With GGA-PBEsol, we obtain for Hf3 N5 Ta2 (space group No. 12) ((001)-plane biaxial strain: +2.4%) a volume of 11.3 Å3/atom.

Calculations on NiTaNb2W4 (space group C2/m) (-2% biaxial strain in the (001) plane) with vdW-DF3-opt2 yield a theoretical band gap Eg of 0.00 eV.